First-principles data

crystal, symmetry, system, functional, remark, result
CoRh, I4_1/amd, -, HSE06, -, DOS near E_F (about ±0.2 eV) 0.521 states/eV per atom; degree of spin polarisation around E_F -56.55 %; largest on-site spin moment 2.266 Bohr magnetons
MoTa (110) surface, I4/mmm, film thickness 8.0 Å, HSE06, -, DOS near E_F (about ±0.2 eV) 0.765 states/eV per atom
W6Ta (10-10) surface, R-3, film thickness 10.3 Å, r²SCAN+rVV10, -, DOS near E_F (about ±0.2 eV) 0.637 states/eV per atom
γ′-Co3Ti (311) surface, -, film thickness 6.4 Å, r²SCAN+rVV10, doubtful, DOS near E_F (about ±0.2 eV) 0.744 states/eV per atom; degree of spin polarisation around E_F -60.29 %; largest on-site spin moment 1.895 Bohr magnetons
Ti2HfSi2 (100) surface, P4/mbm, film thickness 10.3 Å, r2SCAN, -, DOS near E_F (about ±0.2 eV) 0.831 states/eV per atom
Co2AuCuSn4, P-3m1, -, PBEsol, -, DOS near E_F (about ±0.2 eV) 0.604 states/eV per atom
In2Hg2Sr (100) surface, I4/mmm, film thickness 4.6 Å, PBEsol, doubtful, DOS near E_F (about ±0.2 eV) 0.755 states/eV per atom
AgCo2 (10-10) surface, P-3m1, film thickness 6.8 Å, r2SCAN, -, DOS near E_F (about ±0.2 eV) 0.690 states/eV per atom; degree of spin polarisation around E_F -63.30 %; largest on-site spin moment 2.083 Bohr magnetons
Al5Cu2NiIr2 (010) surface, Amm2, film thickness 6.3 Å, PBEsol, -, DOS near E_F (about ±0.2 eV) 0.301 states/eV per atom
Cu7Pd3, C2/m, -, HSE06, -, DOS near E_F (about ±0.2 eV) 0.203 states/eV per atom
Nb2Ti3 (001) surface, I4/mmm, film thickness 14.5 Å, WC, -, DOS near E_F (about ±0.2 eV) 1.753 states/eV per atom
InPdPt (010) surface, C2/m, film thickness 6.2 Å, HSE06, -, DOS near E_F (about ±0.2 eV) 0.365 states/eV per atom
Zn5Pd4Zr (110) surface, P4/mmm, film thickness 6.5 Å, BEEF-vdW, doubtful, DOS near E_F (about ±0.2 eV) 0.411 states/eV per atom
In3Ir2Ti3, P-62m, -, r2SCAN, -, DOS near E_F (about ±0.2 eV) 0.333 states/eV per atom
Al3PtTaTi, Amm2, -, HSE06, -, DOS near E_F (about ±0.2 eV) 0.295 states/eV per atom
ZnAuFe (100) surface, P4/nmm, film thickness 11.8 Å, HSE12s, -, DOS near E_F (about ±0.2 eV) 0.297 states/eV per atom; degree of spin polarisation around E_F -19.88 %; largest on-site spin moment 3.441 Bohr magnetons